Computed values

r2SCAN+rVV10 gives P63/m Si3N4(11-20) on F-43m InAs(110) a work of separation of 1.37 J/m², a shortest distance across of 2.16 Å and an interface dipole of 2.03 eV. r2SCAN+rVV10 predicts that Na(110) on B-ended YB2(0001) (aluminium diboride structure) has a work of separation of 2.27 J/m², a work of adhesion (at most twice the metal's surface energy) of 0.53 J/m², a contact angle of 0 degrees and a spacing of 1.92 Å.